Q: What does r2SCAN+SOC give for Nb replacing Ti (Nb_Ti) (site 3 of 3) in orthorhombic Ti₅B₆ in Cmmm (1 in 20) (remark: doubtful: the average over energy may be far from the value at the Fermi level itself, and can even change the other way)?
A: The DOS within ~0.4 eV of EF is 0.411 states/eV per atom.

Task: estimate the HSE06 hybrid DFT result for a neutral vacancy on the N sublattice (V_N) in tetragonal MgCoNi₂N in P4/mmm (30-atom cell).
Answer: DOS within ~0.4 eV of EF 0.186 states/eV per atom, spin polarisation in the vicinity of the Fermi level -21.53 %, total magnetic moment per cell 11.37 μ_B and maximum atom-resolved spin moment 1.861 μ_B